{"formula": "monoclinic zirconium(IV) oxide", "sg": "P21/c, #14", "case": "diffusion of interstitial Hf, path: the lowest for long-range travel along one line, charge +2", "xc": "DFT (r2SCAN)", "remark": "a rival form or path lies close; not checked against measurements", "activation energy for migration under hydrostatic strain, volume change +1.5% [eV]": 2.363, "Em at -2% biaxial (001) in-plane strain [eV]": 2.538, "Em at +2% biaxial (001) in-plane strain [eV]": 2.338, "Em under [100] uniaxial stress at +1% strain [eV]": 2.519}